First-principles data

Q: What does DFT (r2SCAN) give for aluminum in an interstitial position in YGe64 (P-43m) (remark: with one Ge atom pushed out of its site, with the framework broken)?
A: The interstitial aluminum binding energy is -1.53 eV.

Q: What does DFT (r2SCAN) give for aluminum in an interstitial position in V8C7 (P4332)?
A: The interstitial aluminum binding energy is -5.01 eV, the intercalation voltage for one added Al atom is -1.67 V, the ΔV_rel(Al_i) is 11.9 Å3 and the M_tot(host cell + one Al atom) − M_tot(host cell) is 0.00 Bohr magnetons.

Task: estimate the DFT (r2SCAN) result for aluminum in an interstitial position in GaCo5 (C2/m) (remark: with one Co atom pushed out of its site, with the framework broken).
Answer: interstitial aluminum binding energy -2.94 eV

Q: What does DFT (r2SCAN) give for interstitial Al in BaMg6Ge2 (P4/mmm) (remark: with the framework broken)?
A: The interstitial aluminum binding energy is -2.00 eV.

Task: estimate the DFT (r2SCAN) result for aluminum in an interstitial position in monoclinic Ni4B3 (remark: with the framework broken).
Answer: interstitial aluminum binding energy -1.78 eV

Task: estimate the DFT (r2SCAN) result for aluminum in an interstitial position in Hf5ScN6 (C2/m) (remark: with one N atom pushed out of its site, with the framework broken).
Answer: interstitial aluminum binding energy -8.93 eV

Q: What does DFT (r2SCAN) give for aluminum in an interstitial position in PtFe4 (I4/m) (remark: with the framework broken)?
A: The interstitial aluminum binding energy is -3.73 eV.

Task: estimate the DFT (r2SCAN) result for aluminum in an interstitial position in ordered Ba0.5Sr0.5O (R-3m) (remark: may include the filling of a band).
Answer: interstitial aluminum binding energy -2.71 eV and intercalation voltage for one added Al atom -0.90 V

Q: What does DFT (r2SCAN) give for interstitial Al in Hf4Co2Cd5 (P2/m) (remark: with one Cd atom pushed out of its site, with the framework broken)?
A: The interstitial aluminum binding energy is -0.09 eV.

Q: What does DFT (r2SCAN) give for aluminum in an interstitial position in Zn3Zr3N (Fd-3m) (remark: with one Zn atom pushed out of its site, with the framework broken)?
A: The interstitial aluminum binding energy is -2.01 eV.

Task: estimate the DFT (r2SCAN) result for interstitial Al in ScHf2N3 (P-3m1).
Answer: interstitial aluminum binding energy -8.29 eV, intercalation voltage for one added Al atom -2.76 V, ΔV_rel(Al_i) 15.5 Å3 and M_tot(host cell + one Al atom) − M_tot(host cell) 0.00 Bohr magnetons

Task: estimate the DFT (r2SCAN) result for aluminum in an interstitial position in Ga4Zn7Y3 (C2/m) (remark: with one Zn atom pushed out of its site, with the framework broken).
Answer: interstitial aluminum binding energy -0.57 eV

Q: What does DFT (r2SCAN) give for aluminum in an interstitial position in V2Ca2O7 (P-1)?
A: The interstitial aluminum binding energy is 2.02 eV, the intercalation voltage for one added Al atom is 0.67 V, the ΔV_rel(Al_i) is 12.6 Å3 and the M_tot(host cell + one Al atom) − M_tot(host cell) is 3 Bohr magnetons.

Q: What does DFT (r2SCAN) give for aluminum in an interstitial position in ordered Hf0.5Zr2.5C2 (C2/m)?
A: The interstitial aluminum binding energy is -2.27 eV, the intercalation voltage for one added Al atom is -0.76 V, the ΔV_rel(Al_i) is 19.2 Å3 and the M_tot(host cell + one Al atom) − M_tot(host cell) is 0.00 Bohr magnetons.

Q: What does DFT (r2SCAN) give for interstitial Al in VMo2C2 (R-3m)?
A: The interstitial aluminum binding energy is -4.37 eV, the intercalation voltage for one added Al atom is -1.46 V, the ΔV_rel(Al_i) is 19.0 Å3 and the M_tot(host cell + one Al atom) − M_tot(host cell) is 0.00 Bohr magnetons.

Q: What does DFT (r2SCAN) give for aluminum in an interstitial position in Ti5Si3 (P63/mcm)?
A: The interstitial aluminum binding energy is -1.45 eV, the intercalation voltage for one added Al atom is -0.48 V, the ΔV_rel(Al_i) is 15.6 Å3 and the M_tot(host cell + one Al atom) − M_tot(host cell) is 0.42 Bohr magnetons.